Within r²SCAN+rVV10, an O vacancy near the interface of amorphous Al2O3 on monolayer WSe2 (4.9 Å into the amorphous Al2O3 from interface 2, at a site bonded to 3 Al) (remark: one site in one model; not converged with the cell's size; a lower structure may be missing; the same calculation in HSE06 missed its lab check) is found to have a Hubbard U of the defect level, U_eff, with q = +1 as the middle charge state of -1.03 eV.
Within HISS, a Ga vacancy near the interface of Si3N4 on the polar faces of Al0.25Ga0.75N (5.8 Å into the Al0.25Ga0.75N from interface 1, the metal face, (0001), of Al0.25Ga0.75N against Si3N4, at a site bonded to 4 N) (remark: one site in one model; the defect moves or rebonds away from this site; the same calculation in HSE06 missed its lab check) is found to have a Hubbard U of the defect level, U_eff, with q = +3 as the middle charge state of 1.01 eV, a Hubbard U of the defect level, U_eff, with q = +2 as the middle charge state of 0.15 eV, a Hubbard U of the defect level, U_eff, with q = +1 as the middle charge state of -0.85 eV and a Hubbard U of the defect level, U_eff, with q = 0 as the middle charge state of 1.21 eV.
In on Hf's site near the interface of amorphous HfO2 on amorphous In2O3 (1.3 Å into the amorphous HfO2 from interface 1, at a site bonded to 6 O) was studied in TASK (remark: one site in one model; involves a charge at which the stack's own anions bond to each other; not converged with the cell's size; the same calculation in HSE06 missed its lab check), where its Hubbard U of the defect level, U_eff, with q = 0 as the middle charge state equals -0.54 eV.
Within hybrid DFT (HSE06), a Ge vacancy defect near the (001) Ge/GeO$_2$ interface (7.9 Å deep on the Ge side of interface 1, 4 Ge bonds at the site) (remark: one site in one model; a nearby site is lower; a lower state of another sort isn't counted; not converged with the cell's size; this method missed its lab check) is found to have a Hubbard U of the defect level, U_eff, with q = -3 as the middle charge state of 0.25 eV.